Within HISS, an O vacancy holding one H in amorphous In-Zn oxide (In:Zn = 1:5) (mean over sites) (remark: a learned potential made the glass; not checked against measurements; leaves out levels buried in the valence band, so may be too shallow; some of its traps are shallow in r2SCAN, and may ionise in a larger cell) is found to have a filled Kohn-Sham defect level relative to the conduction band minimum (charge -1) of -0.89 eV.

Within G0W0 from r2SCAN + r2SCAN relaxation energies, a P interstitial defect in wurtzite BeO (remark: a lower state may be missing; the guest may have taken a host atom's site; an unsure finite-size correction; the host's gap may be too narrow; not converged with the cell's size; not checked against measurements) is found to have a transition level above valence band (+3/+1) of 4.57 eV and a transition level above valence band (-1/-3) of 7.82 eV.

Within RPBE ΔSCF on r2SCAN+rVV10 geometries, a surface Al atom (bonded to 6 Ru and 3 Al, and to 2 C of the adsorbate; 0.3 Å below the adsorbate-free surface's top heavy atom) beside intact adsorbed NiCp2 on clean (110) surface of RuAl (coverage 1.00 per nm²) (remark: its lab check passed, but had no case like this; partly dissociated, with a bond stretched by over 18%) is found to have a core-level Al 2p3/2 binding-energy shift (relative to the substrate's own line) of 0.28 eV.

Within HSE06-D3//r2SCAN+rVV10, adsorbed Cl2 on CH3-terminated amorphous SiO2, with 4.1 CH3 per nm² bonded to surface Si (coverage 0.69 per nm², reacted: split into CH3Cl (with CH3 from the surface, unbound) and Cl (on Si), 1 Cl-Cl bond opened) (remark: not checked against measurements; one small patch, and a learned potential made the glass; other products may be lower) is found to have a reactive adsorption energy from the gas (negative if exothermic) of -3.64 eV.

O2 as a molecular interstitial in an amorphous oxide with cation composition In:Zn = 1:1 (at a site beside a void where it rests at charge -1 as a superoxide ion, with O bonded to Zn at 1.99 Å, Zn at 2.09 Å, and O bonded to Zn at 2.32 Å, In at 2.41 Å, Fermi level at the conduction band minimum, against O2 gas) was studied in DD-PBE0 (remark: a learned potential made the glass; not checked against measurements, and a related check on crystals missed; without dispersion; one site in one model; includes a lasting rearrangement of the glass), where its formation energy (charge -2) equals -0.08 eV.

the reaction CH3N(C)CH2CH2NCH* → CH3N(C)CH2CH2N* + CH* on Al/Ni-terminated NiAl(110) was studied in optB88-vdW//rev-vdW-DF2 (remark: the same calculation in rev-vdW-DF2 missed its lab check), where its activation barrier from the adsorbed reactant equals 0.97 eV.

Hf2Hg (I4/mmm) (r2SCAN structure) was studied in r2SCAN + Boltzmann transport with a constant relaxation time (remark: this method missed its lab check on Hall coefficients for a constant mean free path; the lattice has imaginary phonons at 295 K in one or more functionals; the mean Hall coefficient's sign depends on the scattering that is assumed), where its ordinary weak-field Hall coefficient at 295 K (negative if electron-like) (field along a) equals -0.993 ×10⁻¹⁰ m³/C, its ordinary weak-field Hall coefficient at 295 K (negative if electron-like) (field along c) equals 0.792 ×10⁻¹⁰ m³/C and its ordinary weak-field Hall coefficient at 295 K (negative if electron-like) (averaged over directions) equals -0.398 ×10⁻¹⁰ m³/C.

Within HSE06, a Zr atom occupying a Mg lattice site in rutile MgF2 is found to have a highest stable charge of 2 e and a lowest stable charge of 0.00 e.